First-principles data

Compound & Theory & Work of separation [J/m²] & Shortest distance across [Å] & Interface dipole [eV] \\
\hline
CsPbBr3 (100) [Pm-3m]/Cs2HgO2 (001) [I4/mmm] & r2SCAN+rVV10 & 0.38 & 2.54 & 3.03 \\